HSE06 hybrid DFT run on CdGa2O4 in R3m finished: elastic constant C33 = 303.3 GPa, elastic constant C44 = 41.00 GPa, Poisson's ratio (Hill average) = 0.367, longitudinal speed of sound in a polycrystal = 6.112 km/s, transverse speed of sound in a polycrystal = 2.799 km/s, elastic Debye temperature = 416.9 K
HSE06+D3 run on CdN₃ in P2₁/c, under 8 GPa pressure finished: computed band gap = 1.02 eV
HSE06 hybrid DFT run on AgAsSeS in R3m finished: volume = 20.2 Å³/atom
HSE06 hybrid DFT run on zircon-type ZrSiO₄, +2% isotropic strain within the (110) plane finished: lattice constant a = 6.606 Å, lattice constant c = 6.092 Å, density = 4.585 g/cm³, mean distance to the nearest neighbour = 1.715 Å, shortest distance from O to its first shell of neighbours = 1.632 Å, longest distance from O to its first shell of neighbours = 1.632 Å; vs experiment: unstrained ZrSiO4 (zircon, I41/amd): a = 6.607, c = 6.009 Å (natural, slightly radiation-damaged, R200 size fraction, X-ray powder diffraction), density 4.6 g/cm³ (298 K)